Computed values

Within LAK with a full core hole on r2SCAN geometries, an O atom (neighbours Zn at 1.89 Å (which has 4 O), Ga at 1.90 Å (5 O), In at 2.26 Å (6 O), In at 2.29 Å (6 O)) in amorphous indium gallium zinc oxide with an atomic ratio of In:Ga:Zn = 1:2:1 (defect-free, quenched sample 2, rearranged to a lower form, 1 eV broadening, energy scale calibrated to ZnO's measured peak) (remark: not checked against measurements; a learned potential made the glass) is found to have an O K-edge XAS peak cross-section (1st of 3 peaks) of 0.98 Mb, an O K-edge XAS peak cross-section (peak 2 of 3) of 0.67 Mb and an O K-edge XANES peak cross-section (peak 3 of 3) of 0.59 Mb.

An O atom (of a hydroxyl; neighbours Zn at 2.01 Å (which has 4 O), In at 2.22 Å (6 O), In at 2.37 Å (7 O); H at 0.967 Å; 0.97 Å from the defect) at interstitial H (charge +1; as a hydroxyl; nearest metals Zn at 2.3 Å, In at 2.6 Å, In at 2.7 Å, In at 2.9 Å and In at 2.9 Å) in amorphous In-Ga-Zn oxide (In:Ga:Zn = 2:1:1) (1 eV broadening, energy scale calibrated to ZnO's measured peak) was studied in r2SCAN with half a core hole (remark: not checked against measurements; a learned potential made the glass), where its O K-edge XAS peak cross-section (1st of 5 peaks) equals 1.05 Mb, its O K-edge XAS peak cross-section (peak 2 of 5) equals 1.04 Mb, its O K-edge XANES peak cross-section (peak 3 of 5) equals 1.10 Mb, its cross section at the 4th of 5 maxima in the O K-edge XANES equals 1.02 Mb and its cross section at the 5th of 5 maxima in the O K-edge XANES equals 0.57 Mb.

An O atom (neighbours Ga at 1.85 Å (which has 5 O), Ga at 1.86 Å (4 O), Zn at 2.11 Å (5 O)) in amorphous InGaZnO4 (defect-free, quenched sample 3, 1 eV broadening, energy scale calibrated to ZnO's measured peak) was studied in r2SCAN with half a core hole (remark: not checked against measurements; a learned potential made the glass), where its O K-edge XAS peak cross-section (1st of 2 peaks) equals 1.01 Mb and its O K-edge XAS peak cross-section (peak 2 of 2) equals 1.30 Mb.

An O atom (neighbours Zn at 1.91 Å (which has 4 O), Zn at 2.02 Å (5 O), Zn at 2.06 Å (4 O), In at 2.23 Å (6 O)) in non-crystalline In-Zn oxide of metal composition In:Zn = 1:1 (defect-free, quenched sample 4, 1 eV broadening, energy scale calibrated to ZnO's measured peak) was studied in r2SCAN with half a core hole (remark: not checked against measurements; a learned potential made the glass), where its O K-edge XAS peak cross-section (1st of 2 peaks) equals 1.19 Mb and its O K-edge XAS peak cross-section (peak 2 of 2) equals 0.60 Mb.

An O atom (neighbours In at 2.10 Å (which has 6 O), In at 2.11 Å (5 O), Zn at 2.14 Å (4 O), In at 2.18 Å (4 O); 2.7 Å from the defect) at an O vacancy (charge 0; the missing O was bonded to 3 In and 1 Zn; nearest metals Zn at 1.9 Å, In at 2.0 Å, In at 2.1 Å, In at 2.3 Å and In at 3.7 Å) in amorphous indium gallium zinc oxide with an atomic ratio of In:Ga:Zn = 4:1:1 (1 eV broadening, energy scale calibrated to ZnO's measured peak) was studied in LAK with a full core hole on r2SCAN geometries (remark: not checked against measurements; a learned potential made the glass; it may ionize in a larger cell), where its O K-edge XAS peak cross-section (1st of 4 peaks) equals 0.74 Mb, its O K-edge XAS peak cross-section (peak 2 of 4) equals 0.67 Mb, its O K-edge XANES peak cross-section (peak 3 of 4) equals 0.58 Mb and its cross section at the 4th of 4 maxima in the O K-edge XANES equals 0.47 Mb.

Within LAK with a full core hole on r2SCAN geometries, an O atom (neighbours In at 2.10 Å (which has 6 O), In at 2.12 Å (6 O), In at 2.13 Å (6 O)) in amorphous indium gallium zinc oxide with an atomic ratio of In:Ga:Zn = 4:2:3 (defect-free, quenched sample 1, 1 eV broadening, energy scale calibrated to ZnO's measured peak) (remark: not checked against measurements; a learned potential made the glass) is found to have an O K-edge XAS peak cross-section (1st of 2 peaks) of 1.08 Mb and an O K-edge XAS peak cross-section (peak 2 of 2) of 0.84 Mb.

An O atom (neighbours In at 2.06 Å (which has 5 O), In at 2.07 Å (6 O), In at 2.10 Å (6 O)) in non-crystalline In-Ga oxide of metal composition In:Ga = 3:1 (defect-free, quenched sample 4, 1 eV broadening, energy scale calibrated to ZnO's measured peak) was studied in LAK with a full core hole on r2SCAN geometries (remark: not checked against measurements; a learned potential made the glass), where its O K-edge XAS peak cross-section (1st of 2 peaks) equals 1.00 Mb and its O K-edge XAS peak cross-section (peak 2 of 2) equals 0.90 Mb.

An O atom (neighbours Zn at 1.94 Å (which has 4 O), Zn at 1.94 Å (4 O), Zn at 2.00 Å (4 O), In at 2.25 Å (5 O)) in amorphous indium gallium zinc oxide with an atomic ratio of In:Ga:Zn = 1:1:2 (defect-free, quenched sample 1, 1 eV broadening, energy scale calibrated to ZnO's measured peak) was studied in LAK with a full core hole on r2SCAN geometries (remark: not checked against measurements; a learned potential made the glass), where its O K-edge XAS peak cross-section (1st of 3 peaks) equals 0.94 Mb, its O K-edge XAS peak cross-section (peak 2 of 3) equals 0.84 Mb and its O K-edge XANES peak cross-section (peak 3 of 3) equals 0.43 Mb.

An O atom (neighbours Ga at 1.83 Å (which has 4 O), Zn at 1.94 Å (4 O), Ga at 2.07 Å (5 O), In at 2.43 Å (6 O)) in amorphous In-Ga-Zn oxide (In:Ga:Zn = 1:3:2) (defect-free, quenched sample 4, 1 eV broadening, energy scale calibrated to ZnO's measured peak) was studied in LAK with a full core hole on r2SCAN geometries (remark: not checked against measurements; a learned potential made the glass), where its O K-edge XAS peak cross-section (1st of 3 peaks) equals 1.25 Mb, its O K-edge XAS peak cross-section (peak 2 of 3) equals 0.37 Mb and its O K-edge XANES peak cross-section (peak 3 of 3) equals 0.37 Mb.

An O atom (neighbours Zn at 1.94 Å (which has 5 O), In at 2.08 Å (5 O), In at 2.16 Å (6 O)) in non-crystalline In-Zn oxide of metal composition In:Zn = 1:3 (defect-free, quenched sample 2, 1 eV broadening, energy scale calibrated to ZnO's measured peak) was studied in LAK with a full core hole on r2SCAN geometries (remark: not checked against measurements; a learned potential made the glass), where its O K-edge XAS peak cross-section (1st of 3 peaks) equals 0.77 Mb, its O K-edge XAS peak cross-section (peak 2 of 3) equals 0.95 Mb and its O K-edge XANES peak cross-section (peak 3 of 3) equals 0.36 Mb.

An O atom (neighbours In at 2.08 Å (which has 6 O), In at 2.17 Å (5 O), In at 2.18 Å (4 O); 2.82 Å from the defect) at an O vacancy (charge 0; the missing O was bonded to 3 In; nearest metals In at 1.9 Å, In at 1.9 Å, In at 2.0 Å, Ga at 3.5 Å and In at 3.8 Å) in amorphous indium gallium zinc oxide with an atomic ratio of In:Ga:Zn = 3:1:1 (1 eV broadening, energy scale calibrated to ZnO's measured peak) was studied in r2SCAN with half a core hole (remark: not checked against measurements; a learned potential made the glass), where its O K-edge XAS peak cross-section (1st of 4 peaks) equals 1.13 Mb, its O K-edge XAS peak cross-section (peak 2 of 4) equals 0.52 Mb, its O K-edge XANES peak cross-section (peak 3 of 4) equals 0.87 Mb and its cross section at the 4th of 4 maxima in the O K-edge XANES equals 0.60 Mb.

An O atom (of a hydroxyl; neighbours In at 2.15 Å (which has 6 O), In at 2.19 Å (6 O), In at 2.37 Å (5 O); H at 0.971 Å; 0.97 Å from the defect) at interstitial H (charge +1; as a hydroxyl; nearest metals In at 2.6 Å, In at 2.6 Å, In at 2.7 Å, In at 2.8 Å and Zn at 3.5 Å) in amorphous indium gallium zinc oxide with an atomic ratio of In:Ga:Zn = 5:1:6 (1 eV broadening, energy scale calibrated to ZnO's measured peak) was studied in LAK with a full core hole on r2SCAN geometries (remark: not checked against measurements; a learned potential made the glass; includes a lasting rearrangement of the glass), where its O K-edge XAS peak cross-section (1st of 3 peaks) equals 1.09 Mb, its O K-edge XAS peak cross-section (peak 2 of 3) equals 0.89 Mb and its O K-edge XANES peak cross-section (peak 3 of 3) equals 0.53 Mb.

An O atom (neighbours Ga at 1.89 Å (which has 4 O), Ga at 1.90 Å (4 O), Ga at 1.91 Å (4 O)) in amorphous indium gallium zinc oxide with an atomic ratio of In:Ga:Zn = 1:3:6 (defect-free, quenched sample 4, 1 eV broadening, energy scale calibrated to ZnO's measured peak) was studied in r2SCAN with a full core hole (remark: not checked against measurements; a learned potential made the glass), where its O K-edge peak absorption cross section (single peak) equals 1.21 Mb.

An O atom (neighbours In at 2.08 Å (which has 5 O), In at 2.15 Å (5 O), In at 2.22 Å (5 O)) in amorphous In₂O₃ (defect-free, quenched sample 3, 1 eV broadening, energy scale calibrated to ZnO's measured peak) was studied in r2SCAN with a full core hole (remark: not checked against measurements; a learned potential made the glass), where its O K-edge XAS peak cross-section (1st of 4 peaks) equals 1.07 Mb, its O K-edge XAS peak cross-section (peak 2 of 4) equals 0.67 Mb, its O K-edge XANES peak cross-section (peak 3 of 4) equals 0.42 Mb and its cross section at the 4th of 4 maxima in the O K-edge XANES equals 0.39 Mb.

An O atom (neighbours In at 2.07 Å (which has 5 O), In at 2.10 Å (6 O), In at 2.16 Å (6 O)) in amorphous indium gallium zinc oxide with an atomic ratio of In:Ga:Zn = 10:1:1 (defect-free, quenched sample 2, 1 eV broadening, energy scale calibrated to ZnO's measured peak) was studied in LAK with a full core hole on r2SCAN geometries (remark: not checked against measurements; a learned potential made the glass), where its O K-edge XAS peak cross-section (1st of 3 peaks) equals 0.98 Mb, its O K-edge XAS peak cross-section (peak 2 of 3) equals 0.78 Mb and its O K-edge XANES peak cross-section (peak 3 of 3) equals 0.60 Mb.

An O atom (neighbours Ga at 1.86 Å (which has 4 O), Zn at 1.97 Å (4 O), In at 2.06 Å (5 O)) in amorphous In-Ga-Zn oxide (In:Ga:Zn = 1:1:4) (defect-free, quenched sample 1, 1 eV broadening, energy scale calibrated to ZnO's measured peak) was studied in r2SCAN with a full core hole (remark: not checked against measurements; a learned potential made the glass), where its O K-edge XAS peak cross-section (1st of 4 peaks) equals 1.03 Mb, its O K-edge XAS peak cross-section (peak 2 of 4) equals 0.90 Mb, its O K-edge XANES peak cross-section (peak 3 of 4) equals 0.39 Mb and its cross section at the 4th of 4 maxima in the O K-edge XANES equals 0.43 Mb.